Calculated properties

Task: estimate the DFT (PBEsol) result for the (110) Heusler VCo2Ga surface (t_film = 8.0 Å).
Answer: work function 4.80 eV